Computed values

| Compound | Space group | Functional | Remark | net spin moment [μ_B/atom] |
|---|---|---|---|---|
| CsNa2PS4 | I-42m | r²SCAN | - | 0.00 |
| TaNb2Si2 | P4/mbm | r²SCAN | - | 0.00 |
| tetragonal Ag3InGa2S6 | I-4 | HSE06+D3 | - | 0.00 |
| orthorhombic antiperovskite Ca3SiO | Pnma | HSE | - | 0.00 |
| Ti16Sn7O46(CO2) | C2/m | r2SCANh | - | 0.00 |
| SiSe | C2/m | r2SCAN+rVV10 | - | 0.00 |
| tetragonal Y5Pd2Cd | I4/mcm | r²SCAN | the magnetic order is undecided | 0.09 |
| orthorhombic AgTaWO6 | Ima2 | r2SCAN+U | - | 0.00 |
| monoclinic LiPr2NbO6 | P21/c | r²SCAN | 4f moments left out | 0.00 |
| monoclinic Ni2Te4Br | C2/m | r2SCAN+rVV10 | - | 0.00 |
| triclinic Ba3La8AgF32 | P1 | PBE0 | the magnetic order is undecided | 0.02 |
| double perovskite Ba2YBiO6 | - | r2SCAN+rVV10 | - | 0.00 |